Zr4NiP [P4/mcc], (101) surface, 6.1 Å film by PBEsol -> electronic DOS in a window of about ±0.2 eV centered on the Fermi energy 1.127 states/eV per atom